Simulation summary

In<sub>4</sub>Al<sub>2</sub>B<sub>2</sub>SbAs<sub>7</sub> [Amm2] by DFT-PBEsol -> formation energy referenced to the Pmm2 phases of In<sub>2</sub>AlBSb<sub>4</sub> and In<sub>2</sub>AlBAs<sub>4</sub> -8.111 meV per atom